Calculated properties

Task: estimate the r2SCAN ΔSCF on r2SCAN+rVV10 geometries result for a surface O atom (bonded to Zn, and to Si of the adsorbate; accepting an H bond from O; 0.6 Å above the adsorbate-free surface's top heavy atom) beside reacted SiH3(NiPr2) (split into C6H16NSi (on O) and H (on Zn)) on hydroxylated wurtzite ZnO(0001) surface with 5.6 OH per nm² in bridge sites (at a coverage of 0.92/nm²) (remark: its lab check passed, but had no case like this; the slab has an unscreened polarization field; other products may be lower).
Answer: O 1s XPS shift due to final-state effects, measured from the substrate's own peak 0.82 eV

Task: estimate the PBEsol ΔSCF on HSE06 geometries result for an O atom (bonded to 3 Hf at 1.97 to 2.66 Å; 2.8 Å from the defect's centre; 2.5 Å into the amorphous HfO2 from the SiO2/HfO2 interface nearest the channel's upper face) at an O vacancy (charge 0; 2.9 Å into the amorphous HfO2 from the SiO2/HfO2 interface nearest the channel's upper face) in a stack of HfO2/SiO2/(110) Si heterostructure (remark: atoms' shifts narrowly missed their lab check; one small model of the interface).
Answer: core-hole screening contribution to the O 1s shift with respect to the same atom in the absence of the defect -0.14 eV